Calculated properties

When the aqueous cleavage of the Si-O bond of SiF-O at a corner of the cube Si8O12, whose other corners bear H (a cluster model of SiO2) by water (+3 explicit H2O, pure H2O, associative) is calculated with ωB97M-V/C-PCM//B3LYP-D4 (remark: this method missed its lab check; in ωB97M-V/SMD it lies below a neighboring minimum, so is no barrier from that side), the TS2 free energy referenced to the free reactants (H-transfer step, T = 25 °C) is 34.8 kJ/mol.